DFT results

| Crystal | Symmetry | Case | Functional | Density of electronic states g(E) within roughly 0.4 eV on either side of the Fermi level [states/eV per atom] |
|---|---|---|---|---|
| Ba3Sr | P-6m2 | La substituting for Ba (next to 12 Ba), 1 in 27 | HSE06 | 1.476 |